A Zn atom (neighbours O at 1.98, 2.03, 2.07, 2.16 and 2.45 Å; nearest metal Ga at 2.91 Å; 2.51 Å from the defect) at interstitial H (charge +1; as a hydroxyl; nearest metals In at 2.5 Å, Zn at 2.5 Å, Zn at 2.7 Å, Zn at 2.7 Å and In at 2.7 Å) in amorphous InGaZnO4 (cooled at 270 K/ps) was studied in LAK ΔSCF on r²SCAN geometries (remark: not checked against measurements; a learned potential made the glass; without the cell's charged background, about 0.2 eV higher per unit of positive charge), where its zinc 2p core-level binding energy minus its mean value in the film without defects equals 0.88 eV.